Simulation summary

We ran DFT-PBEsol on Li_Ni in wolframite-type NiMoO4 (P2/c, No. 13) (1-in-4 replacement) (remark: not the ground state) and found that its total spin moment per cell is 5 μ_B and its largest single-site spin moment (m_max) is 1.232 μ_B. We ran r2SCAN+rVV10 on TiTaNiAu (P4mm, No. 99) and found that its E_f is -0.34 eV per atom. We ran rev-vdW-DF2 on a neutral Au vacancy in AuCu2InS4 (I-42m) (32-atom cell, from the pure elements) (remark: doubtful: it includes the strain energy of another functional's geometry) and found that its defect formation energy is 0.73 eV. We ran hybrid DFT (HSE06) on a (110)-oriented surface of Ag3Cu7 (Pmmm, No. 47) (film thickness 6.1 Å) and found that its calculated electronic band gap is 0.00 eV. We ran DFT (LDA) on a (100)-oriented surface of SrMg2Rh2 (P4/mbm, No. 127) (film thickness 11.6 Å) and found that its work function φ is 4.08 eV. When a neutral Co-on-Al antisite (12-fold site) in HfCoAl5 (P4/mmm) (28-atom cell, from the pure elements) is calculated with PET-OMat-S (machine-learned potential), the defect formation energy is -0.38 eV. We ran DFT (r2SCAN) on a neutral Ga vacancy in CaAu2GaAl (P4/nmm) (30-atom cell, from the pure elements) (remark: doubtful) and found that its defect formation energy is 1.27 eV. We ran DFT-PBEsol on TaNb2Mo3 (P4/mmm, No. 123) and found that its density of states within about 0.2 eV of the Fermi energy is 0.584 states/eV per atom. We ran hybrid DFT (HSE06) on Ag_Cu^× in FrAg2CuSe2 (C2/m, No. 12) (calculated in a cell of 24 atoms) and found that its calculated largest energy gap near the Fermi level is 2.667 eV and its calculated occupied-unoccupied gap is 2.667 eV. When Cr16Si2Al9 (Imm2, No. 44) (intermediate pair) is calculated with PET-MAD-S 1.6 (machine-learned potential), the pair association energy (negative favors association) is -0.041 eV. When V_O^× (site 6 of 7) in K2Cu3Ge5O14 (P-1, No. 2) (calculated in a cell of 48 atoms) is calculated with DFT-PBEsol, the calculated occupied-unoccupied gap is 0.058 eV. When Ni4Co8Pd3Pt (P3m1, No. 156) is calculated with PET-OMat-S (machine-learned potential), the G_H is 84.33 GPa, the E_VRH is 220.3 GPa, the C11 is 322.6 GPa, the C12 is 145.2 GPa, the C13 is 107.5 GPa and the C33 is 340.3 GPa. When H_i^× in VF3 (Pm-3m, No. 221) (calculated in a cell of 32 atoms) is calculated with DFT (r2SCAN), the greatest distance moved by any host atom is 0.011 Å. We ran r2SCAN+rVV10 on Se substituting for Ni in 2H-BaNiO3 (P63/mmc) (1 in 6) (remark: doubtful: it includes the strain energy of another functional's geometry) and found that its substitution energy is 1.22 eV. When ZrAuCu (I4mm, No. 107) is calculated with DFT (LDA) (remark: doubtful: it includes the strain energy of another functional's geometry), the E_f is -0.41 eV per atom. When V_Se^× (site 3 of 3) in Zn7SSe6 (Imm2, No. 44) (28-atom supercell, elemental reference states) is calculated with SOGGA, the defect formation energy is 3.42 eV.